N_O near the a-Al₂O₃/a-InGaZn₄O₇ interface, within a-Al₂O₃, 2.3 Å beyond interface 1, first shell of 4 Al
functional: TASK
remark: one site in one model; a metastable level in HSE06; the glass itself may hold the carrier; includes a wider rearrangement of the stack; not converged with the cell's size; the same calculation in HSE06 missed its lab check
thermodynamic charge-state transition energy (+4/+3) measured from the valence band top of amorphous InGaZn₄O₇: 0.91 eV